First-principles data

r2SCAN run on orthorhombic ScZr₂ (space group Cmcm, #63) finished: volume-normalized absorption cross section of a small nanosphere in water (400–700 nm) = 13 μm²/μm³, volume-normalized absorption cross section of a small nanosphere in water (700–1350 nm) = 4.8 μm²/μm³
r2SCAN run on tetragonal SrMgRh (space group P4/nmm, #129) finished: volume-normalized absorption cross section of a small nanosphere in water (400–700 nm) = 23 μm²/μm³, volume-normalized absorption cross section of a small nanosphere in water (700–1350 nm) = 6.4 μm²/μm³
r2SCAN run on monoclinic La₆CoIn (space group C2/m, #12) finished: volume-normalized absorption cross section of a small nanosphere in water (400–700 nm) = 18 μm²/μm³, volume-normalized absorption cross section of a small nanosphere in water (700–1350 nm) = 4.6 μm²/μm³
r2SCAN run on orthorhombic Zr₃PdS (space group Cmcm, #63) finished: volume-normalized absorption cross section of a small nanosphere in water (400–700 nm) = 18 μm²/μm³, volume-normalized absorption cross section of a small nanosphere in water (700–1350 nm) = 4.5 μm²/μm³
r2SCAN run on trigonal La₃ZnAl₂ (space group P3̄m1, #164) finished: volume-normalized absorption cross section of a small nanosphere in water (400–700 nm) = 14 μm²/μm³, volume-normalized absorption cross section of a small nanosphere in water (700–1350 nm) = 3.7 μm²/μm³
r2SCAN run on Sr2ZnGa7 (space group P-4m2) finished: volume-normalized absorption cross section of a small nanosphere in water (400–700 nm) = 10 μm²/μm³, volume-normalized absorption cross section of a small nanosphere in water (700–1350 nm) = 5.5 μm²/μm³
r2SCAN run on monoclinic Pt₂SnSb₃ (space group Pm, #6) finished: volume-normalized absorption cross section of a small nanosphere in water (400–700 nm) = 8.9 μm²/μm³, volume-normalized absorption cross section of a small nanosphere in water (700–1350 nm) = 4.8 μm²/μm³
r2SCAN run on RhGe (space group P21/c) finished: volume-normalized absorption cross section of a small nanosphere in water (400–700 nm) = 11 μm²/μm³, volume-normalized absorption cross section of a small nanosphere in water (700–1350 nm) = 3.7 μm²/μm³
r2SCAN run on tetragonal YRhSb₂ (space group P4/nmm, #129) finished: volume-normalized absorption cross section of a small nanosphere in water (400–700 nm) = 20 μm²/μm³, volume-normalized absorption cross section of a small nanosphere in water (700–1350 nm) = 5.0 μm²/μm³
r2SCAN run on trigonal Ti₄In₂CN (space group P3̄m1, #164) finished: volume-normalized absorption cross section of a small nanosphere in water (400–700 nm) = 14 μm²/μm³, volume-normalized absorption cross section of a small nanosphere in water (700–1350 nm) = 4.7 μm²/μm³
r2SCAN run on tetragonal Mg₄Hf (space group I4/mmm, #139) finished: volume-normalized absorption cross section of a small nanosphere in water (400–700 nm) = 9.4 μm²/μm³, volume-normalized absorption cross section of a small nanosphere in water (700–1350 nm) = 2.9 μm²/μm³
r2SCAN run on La6CoNiSn2 (space group I4/mmm) finished: volume-normalized absorption cross section of a small nanosphere in water (400–700 nm) = 14 μm²/μm³, volume-normalized absorption cross section of a small nanosphere in water (700–1350 nm) = 5.5 μm²/μm³
r2SCAN run on tetragonal SrAg₃Si (space group P4/nmm, #129) finished: volume-normalized absorption cross section of a small nanosphere in water (400–700 nm) = 25 μm²/μm³, volume-normalized absorption cross section of a small nanosphere in water (700–1350 nm) = 6.5 μm²/μm³
r2SCAN run on La6CoRh2Pd (space group R3) finished: volume-normalized absorption cross section of a small nanosphere in water (400–700 nm) = 16 μm²/μm³, volume-normalized absorption cross section of a small nanosphere in water (700–1350 nm) = 5.4 μm²/μm³
r2SCAN run on MgCrB4 (space group I-4m2) finished: volume-normalized absorption cross section of a small nanosphere in water (400–700 nm) = 13 μm²/μm³, volume-normalized absorption cross section of a small nanosphere in water (700–1350 nm) = 6.5 μm²/μm³
r2SCAN run on orthorhombic BaPt₂Ga₅ (space group Immm, #71) finished: volume-normalized absorption cross section of a small nanosphere in water (400–700 nm) = 19 μm²/μm³, volume-normalized absorption cross section of a small nanosphere in water (700–1350 nm) = 4.1 μm²/μm³
r2SCAN run on tetragonal Zr₂Ni₂Ge (space group P4/mbm, #127) finished: volume-normalized absorption cross section of a small nanosphere in water (400–700 nm) = 11 μm²/μm³, volume-normalized absorption cross section of a small nanosphere in water (700–1350 nm) = 3.8 μm²/μm³
r2SCAN run on orthorhombic Sc₂ZrGa₃ (space group Cmmm, #65) finished: volume-normalized absorption cross section of a small nanosphere in water (400–700 nm) = 14 μm²/μm³, volume-normalized absorption cross section of a small nanosphere in water (700–1350 nm) = 4.2 μm²/μm³
r2SCAN run on cubic BaSrMgNbO₆ (space group F4̄3m, #216) finished: volume-normalized absorption cross section of a small nanosphere in water (400–700 nm) = 0.60 μm²/μm³, volume-normalized absorption cross section of a small nanosphere in water (700–1350 nm) = 11 μm²/μm³
r²SCAN+rVV10 run on rhombohedral Ca₂CuZn (space group R3m, #160) finished: volume-normalized absorption cross section of a small nanosphere in water (400–700 nm) = 54 μm²/μm³, volume-normalized absorption cross section of a small nanosphere in water (700–1350 nm) = 4.7 μm²/μm³
r2SCAN run on cubic In₂GaSn (space group Fm3̄m, #225) finished: volume-normalized absorption cross section of a small nanosphere in water (400–700 nm) = 3.0 μm²/μm³, volume-normalized absorption cross section of a small nanosphere in water (700–1350 nm) = 1.2 μm²/μm³
r2SCAN run on tetragonal Mg₂AlSi₂ (space group P4/mbm, #127) finished: volume-normalized absorption cross section of a small nanosphere in water (400–700 nm) = 6.7 μm²/μm³, volume-normalized absorption cross section of a small nanosphere in water (700–1350 nm) = 6.6 μm²/μm³
r2SCAN run on YPd6P4 (space group P-6m2) finished: volume-normalized absorption cross section of a small nanosphere in water (400–700 nm) = 18 μm²/μm³, volume-normalized absorption cross section of a small nanosphere in water (700–1350 nm) = 6.4 μm²/μm³
r2SCAN run on tetragonal La₂ScSnC (space group P4/mmm, #123) finished: volume-normalized absorption cross section of a small nanosphere in water (400–700 nm) = 14 μm²/μm³, volume-normalized absorption cross section of a small nanosphere in water (700–1350 nm) = 6.2 μm²/μm³
r2SCAN run on SrMgCuSn2 (space group I-4m2) finished: volume-normalized absorption cross section of a small nanosphere in water (400–700 nm) = 14 μm²/μm³, volume-normalized absorption cross section of a small nanosphere in water (700–1350 nm) = 8.7 μm²/μm³
r2SCAN run on layered perovskite Na₂Eu₂Ti₃O₁₀ finished: volume-normalized absorption cross section of a small nanosphere in water (400–700 nm) = 1.4 μm²/μm³, volume-normalized absorption cross section of a small nanosphere in water (700–1350 nm) = 4.3 μm²/μm³
r2SCAN run on tetragonal ZrNb (space group P4/nmm, #129) finished: volume-normalized absorption cross section of a small nanosphere in water (400–700 nm) = 15 μm²/μm³, volume-normalized absorption cross section of a small nanosphere in water (700–1350 nm) = 3.9 μm²/μm³
r2SCAN run on tetragonal CaPdZnGa₂ (space group I4̄m2, #119) finished: volume-normalized absorption cross section of a small nanosphere in water (400–700 nm) = 32 μm²/μm³, volume-normalized absorption cross section of a small nanosphere in water (700–1350 nm) = 4.4 μm²/μm³
r2SCAN run on LaCoNiGe2 (space group I-4m2) finished: volume-normalized absorption cross section of a small nanosphere in water (400–700 nm) = 17 μm²/μm³, volume-normalized absorption cross section of a small nanosphere in water (700–1350 nm) = 8.4 μm²/μm³
r2SCAN run on rhombohedral BaPd₂Zn (space group R3̄m, #166) finished: volume-normalized absorption cross section of a small nanosphere in water (400–700 nm) = 24 μm²/μm³, volume-normalized absorption cross section of a small nanosphere in water (700–1350 nm) = 8.3 μm²/μm³
r2SCAN run on orthorhombic Sc₆Ru₂Al (space group Immm, #71) finished: volume-normalized absorption cross section of a small nanosphere in water (400–700 nm) = 16 μm²/μm³, volume-normalized absorption cross section of a small nanosphere in water (700–1350 nm) = 4.6 μm²/μm³
r2SCAN run on CeGa6 (space group P4/nbm) finished: volume-normalized absorption cross section of a small nanosphere in water (400–700 nm) = 9.1 μm²/μm³, volume-normalized absorption cross section of a small nanosphere in water (700–1350 nm) = 3.4 μm²/μm³